Calculated properties

With ωB97M-V/SMD//B3LYP-D4 with no outer waters, we obtain for the Ru(SO₄)₂(OH)(H₂O)₃²⁻ ion in water solution (octahedral, doublet, ligand bound by 2 sulfuryl O; ligand, in any protonation state: sulfate) a highest occupied molecular orbital (HOMO) energy of -8.850 eV, a lowest virtual orbital energy εL (possibly a diffuse state) of -0.178 eV, an implicit solvation energy of -803.5 kJ mol⁻¹ and a magnitude of the dipole moment with the center of mass as origin of 15.54 D.
Calculations on aqueous-phase [WF(OH)₄(H₂O)]− (octahedral, triplet) with ωB97M-V/SMD//B3LYP-D4 with no outer waters yield a highest occupied molecular orbital (HOMO) energy of -6.633 eV, a lowest virtual orbital energy εL (possibly a diffuse state) of 0.775 eV, an implicit solvation energy of -337.7 kJ mol⁻¹ and a magnitude of the dipole moment with the center of mass as origin of 7.89 D.
Calculations on [La(C₃H₂O₄)(OH)(H₂O)₆] in aqueous solution (distorted dodecahedral, singlet, ligand bound by 1 carboxyl O; ligand, in any protonation state: malonate) with ωB97M-V/SMD//B3LYP-D4 with no outer waters yield a highest occupied molecular orbital (HOMO) energy of -9.708 eV, a lowest virtual orbital energy εL (possibly a diffuse state) of 0.417 eV, an implicit solvation energy of -367.2 kJ mol⁻¹ and a magnitude of the dipole moment of 26.80 D.
Calculations on [Mo(C₄H₃O₆)(OH)(H₂O)₂] in aqueous solution (octahedral, triplet, ligand bound by 1 alcohol O and 2 carboxyl O, protonated at alcohol O; ligand, in any protonation state: L-tartrate) with ωB97M-V/SMD//B3LYP-D4 with no outer waters yield a highest occupied molecular orbital (HOMO) energy of -8.950 eV, a lowest virtual orbital energy εL (possibly a diffuse state) of -0.496 eV, an implicit solvation energy of -234.7 kJ mol⁻¹ and a magnitude of the dipole moment of 19.24 D.
Calculations on aqueous [Ir(C3H4N2)(H2O)5]³⁺ (octahedral, singlet, ligand bound by 1 ring N, protonated at ring N; ligand, in any protonation state: imidazole) with ωB97M-V/SMD//B3LYP-D4 with no outer waters yield a highest occupied molecular orbital (HOMO) energy of -9.613 eV, a lowest virtual orbital energy εL (possibly a diffuse state) of 0.251 eV, an implicit solvation energy of -1821.4 kJ mol⁻¹ and a magnitude of the dipole moment with the center of mass as origin of 6.22 D.